Calculated properties

formula & space group & case & experimental value & method & remark & result \\
\hline
MgNi2In & P4/mmm, #123 & substitutional Cu impurity at the Mg site (Cu_Mg), 1/8 substitution & - & BEEF-vdW & - & substitution energy 0.7 eV \\
Pd3Cu3Au2 & Cmmm, #65 & - & - & EAM (force field) & - & cell volume per atom 14 A^3/atom \\
TiAu12Ag3 & P4/mmm, #123 & neutral missing Ag atom (v_Ag) (site 1 of 2), calculated in a cell of 32 atoms & - & r²SCAN & - & electronic density of states near the Fermi level (within about 0.4 eV) 0.451 states/eV per atom; spin polarization near the Fermi level 18.80 %; total spin moment per cell 2.779 μ_B; maximum atom-resolved spin moment 1.044 μ_B \\
BaPdO3 & P63mc & (10-10) surface, 4.9 Å film & - & r2SCAN+D3(BJ) & - & CBM depth below vacuum 2.0 eV \\
LaIrSbO & P4/nmm, #129 & (101) facet, t_film = 7.6 Å & - & LDA & - & workfunction 3.9 eV \\
Cd2HgSSe2 & Cmc21, #36 & - & - & PET-MAD-S 1.6 (machine-learned potential) & - & formation enthalpy -0.6 eV/atom \\
Hf2Sn2S5Se3 & P3m1, #156 & neutral missing S atom (v_S) (site 5 of 5), calculated in a cell of 48 atoms & - & TM & doubtful: the moment doesn't fit the electron count, so bands are partly filled on this k-mesh & total spin moment per cell 1.46 μ_B; maximum atom-resolved spin moment 0.201 μ_B \\
La3Ni4Ga2 & C2/m, #12 & (010) facet, t_film = 6.3 Å & - & HSE06 & doubtful: it includes the strain energy of another functional's geometry & surface energy 1.2 J/m^2 \\
β-Si3N4 & P63/m & - & Si3N4 (amorphous): band gap = 5.0 eV (approximate value) & LDA & - & calculated largest energy gap near the Fermi level 4.161 eV; calculated energy gap between occupied and unoccupied states 4.161 eV \\
HfZr2N & Cmc21 & (100) surface, 8.0 Å film & - & HSE06 & doubtful: it includes the strain energy of another functional's geometry & surface energy 2.2 J/m^2 \\
AgHg2AlSe4 & I-42m, #121 & substitutional Zn impurity at the Hg site (Zn_Hg), 1/8 substitution & - & SevenNet-0+D3(BJ) (machine-learned potential) & - & substitution energy -1.0 eV \\
Zr2PdGa & P4/mmm, #123 & - & - & r²SCAN & doubtful & ⟨vF⟩ 4.003 10⁵ m/s \\
cubic cesium manganese trichloride & - & neutral antisite Cl on the Mn sublattice (Cl_Mn), calculated in a cell of 30 atoms & - & r²SCAN & - & calculated largest energy gap near the Fermi level 0.927 eV; calculated energy gap between occupied and unoccupied states 0.000 eV \\
Pt6Ni5P & Immm, #71 & - & - & MACE-MPA-0 (machine-learned potential) & without LO-TO splitting & highest-frequency Γ mode without LO–TO splitting 224 cm^-1 \\
BaSrSi & F-43m & neutral Ba vacancy, 24-atom cell & - & r2SCAN+D4 & doubtful: the moment doesn't fit the electron count, so bands are partly filled on this k-mesh & total spin moment per cell 0.667 μ_B; maximum atom-resolved spin moment 0.067 μ_B \\
Ti5Ir3 & P4/mmm, #123 & substitutional Mg impurity at the Ti site (Mg_Ti) (site 3 of 3), 1/20 substitution & - & PBEsol & - & electronic density of states near the Fermi level (within about 0.4 eV) 0.794 states/eV per atom \\
V15Ru & Pm-3m, #221 & neutral missing vanadium atom (Va_V) (site 1 of 4), in the ruthenium-rich limit, using a cell of 32 atoms & - & PBEsol & - & E_form 2.9 eV \\
YSc6GaN8 & Pmm2, #25 & - & - & DD-r2SCANH & - & calculated largest energy gap near the Fermi level 1.157 eV; calculated energy gap between occupied and unoccupied states 1.157 eV \\
beta-molybdenum diboride & - & substitutional Cl impurity at the B site (Cl_B) (site 2 of 2), 1/16 substitution & - & PBEsol & - & electronic density of states near the Fermi level (within about 0.4 eV) 0.302 states/eV per atom \\
Sr3Ti2SnO9 & P-3m1 & neutral Ti-on-Sr antisite (site 1 of 2), 30-atom cell, from the pure elements & - & LDA & doubtful: it includes the strain energy of another functional's geometry & E_form 5.0 eV \\
Ca3YAu4 & Im-3m, #229 & neutral missing Ca atom (v_Ca), calculated in a cell of 32 atoms & - & r2SCAN+rVV10 & - & electronic density of states near the Fermi level (within about 0.4 eV) 0.615 states/eV per atom \\
thortveitite-type scandium pyrogermanate & - & (110) facet, t_film = 15.4 Å & - & PBEsol & - & calculated band gap 4.0 eV \\
V5Se4 & I4/m, #87 & (101) facet, t_film = 12.3 Å & - & OFR2 & doubtful: the cells may differ in a second way, such as a distortion that only some of them made, so their differences needn't come from the stated change & electronic density of states near the Fermi level (within about 0.2 eV) 0.665 states/eV per atom \\
Hg2STe & I-42d, #122 & (110) facet, t_film = 8.8 Å & - & r2SCAN+SOC & doubtful: it includes the strain energy of another functional's geometry & surface energy 0.2 J/m^2 \\
Hf2N2Se & Immm, #71 & (100) facet, t_film = 12.4 Å & - & TM & doubtful: it includes the strain energy of another functional's geometry & surface energy 1.8 J/m^2 \\
Ca2Ni4AlSi3 & P-4m2, #115 & neutral H interstitial (H_i), pure-element reservoirs, 30-atom supercell & - & r²SCAN & - & E_form -0.2 eV \\
Yb2Sn & P63/mmc, #194 & - & - & PBEsol & - & electronic density of states near the Fermi level (within about 0.4 eV) 0.187 states/eV per atom \\
MgCd2Hg2S5 & I-4m2 & (100) surface, 6.2 Å film & - & HSE06 & - & calculated min. direct gap 2.132 eV \\
Zr4InC2S & P-6m2 & - & - & PBEsol & without LO-TO splitting & highest-frequency Γ mode without LO–TO splitting 582 cm^-1 \\
WMo2Se3Te3 & - & neutral antisite Se on the Te sublattice (Se_Te) (next to 2 Mo and 1 W) in a sheet, calculated in a cell of 27 atoms & - & HSE06 & doubtful & CBM depth below vacuum 3.5 eV \\
Ni7Cu3 & C2/m & (110) surface, 10.1 Å film & - & r2SCAN+rVV10 & doubtful: it includes the strain energy of another functional's geometry & surface energy 2.7 J/m^2 \\
La2MnCo3As4 & P-4m2 & Ge substituting for As (site 2 of 3), 1 in 16 & - & PBEsol & not the ground state & electronic density of states near the Fermi level (within about 0.4 eV) 0.699 states/eV per atom; spin polarization near the Fermi level 0.97 %; total spin moment per cell 11.21 μ_B; maximum atom-resolved spin moment 2.904 μ_B \\